Simulation summary

| Formula | Symmetry | Theory | Remark | Result |
|---|---|---|---|---|
| Sc4B | R-3m | r2SCAN | - | density 3.09 g/cm³; cohesive energy (E_coh) 4.67 eV atom⁻¹; density of states at the Fermi energy 0.906 per eV per atom |
| orthorhombic AgCs2NbSe4 | Fddd | HSEsol | - | magnetization M 0.00 μB per atom |
| tetragonal Bi2P3Sb3 | P4/mmm | r2SCAN+rVV10 | - | V/N 25.3 A^3/atom |
| monoclinic CCoFO3 | P2/c | r2SCAN+U+rVV10 | - | maximum on-site magnetic moment 3.01 μB; magnetisation μ0M 0.00 T; magnetic energy difference ΔE = E_other − EFM (lowest-energy other order) -76 meV per magnetic atom |
| Y2GaP | Cmcm | r2SCAN | - | magnetization M 0.00 μB per atom |
| Y3ScSi3 | Cc | r2SCAN | the magnetic order is undecided | maximum on-site magnetic moment 0.27 μB; magnetisation μ0M 0.08 T; Fermi-level spin polarization magnitude 33 % |
| Mn2Sc2S5 | P2/m | r2SCAN+rVV10 | - | maximum on-site magnetic moment 4.31 μB; magnetisation μ0M 0.00 T; magnetic energy difference ΔE = E_other − EFM (lowest-energy other order) -54 meV per magnetic atom |
| monoclinic Mn2MoO6 | C2/c | r2SCAN+U | - | calculated smallest direct gap 1.55 eV |
| triclinic MnO6SnZn2 | P-1 | r2SCAN+U+rVV10 | - | formation enthalpy -1.81 eV atom⁻¹ |
| monoclinic OsRhS5Y | C2/m | r2SCAN+rVV10 | - | formation enthalpy -1.08 eV atom⁻¹ |
| orthorhombic Au2PdV2 | Immm | r2SCAN | - | bulk modulus 145 GPa |
| tetragonal MnNiSi2Y | P4/nmm | r2SCAN | - | magnetization M 0.00 μB per atom |